Calculated properties

When the (110) surface of rutile SnO2, bare before adsorption, with 9.3 H per square nanometre (cell area 1.29 nm²) is calculated with r²SCAN+rVV10 (remark: a rebuilt layer, which a real surface needn't reach; from a provisional projection; sensitive to the slab's thickness), the bond-averaged H-O ICOHP for added H atoms with O coordination number 1 is -9.21 eV and the mean ICOBI per H–O bond, added H with 1 O neighbours is 0.78.